Simulation summary

Q: What does rev-vdW-DF2 give for Zn substituting for As (6-fold site) in alpha-As2Te3 [C2/m] (1 in 12) (remark: doubtful)?
A: The substitution energy E_sub is 0.00 eV.